r²SCAN gives CaCdZn<sub>2</sub>O<sub>4</sub> (No. 38) (remark: doubtful: it includes the strain energy of another functional's geometry) an energy of mixing from CdZnO2 and CaZnO2 in the Cmmm structure of -1.082 meV/atom.